Simulation summary

According to PBEsol on HSE06 geometries, an As–Sn defect pair (As_Ga–Sn_Ga) in zinc-blende gallium arsenide (#216) (charge 0, spin 1/2, about Cs symmetry, nucleus: As with 3 As at 2.51 Å, part of the defect and with the most spin) has a ⁷⁵As nuclear quadrupole coupling constant of -160 MHz and a ∫(ρ↑ − ρ↓) dV over the atom's Voronoi cell of 0.300 electrons.